Calculated properties

1. Cs2NaGdCl6 (Fm-3m): r²SCAN+rVV10 density 3.58 g/cm³, energy above competing phases -28 meV/atom, cohesive energy 4.00 eV/atom [measured: density = 3.52 g/cm³]
2. CsFeBr2F (I4/mmm): r²SCAN density 3.10 g/cm³, energy above competing phases 59 meV/atom, cohesive energy 3.50 eV/atom
3. Lu3AlN (#221): r²SCAN density 9.60 g/cm³, energy above competing phases -34 meV/atom, cohesive energy 5.33 eV/atom, states at Fermi level 0.38 per eV per atom
4. LaY2ScO6 (#2): GGA-PBE density 5.03 g/cm³, energy above competing phases 33 meV/atom, cohesive energy 7.06 eV/atom
5. CsFeNbSe4 (#82): r²SCAN density 4.38 g/cm³, cohesive energy 4.08 eV/atom
6. VNi (#123): GGA-PBE density 7.65 g/cm³, energy above competing phases 22 meV/atom, cohesive energy 5.26 eV/atom, states at Fermi level 0.97 per eV per atom
7. TiRuS2I2 (#44): r²SCAN+rVV10 density 5.40 g/cm³, energy above competing phases 51 meV/atom, cohesive energy 4.33 eV/atom
8. CsGdZnO3 (#63): r²SCAN density 6.01 g/cm³, energy above competing phases 22 meV/atom, cohesive energy 4.85 eV/atom